| crystal | system | functional | remark | quadrupole coupling C_Q of ¹¹⁵In [MHz] |
|---|---|---|---|---|
| amorphous InGaZnO4 quenched at 270 K/ps | In atom (bonded to 5 O; 3.78 Å from the defect) at interstitial H (charge -1; as H on metal; nearest metals In at 1.7 Å, Zn at 3.0 Å, Ga at 3.2 Å, Zn at 3.4 Å and Zn at 3.5 Å) | LAK on r2SCAN geometries | such values missed their lab check, which had only other elements; a learned potential made the glass; usually not the lowest form at this charge | -231 |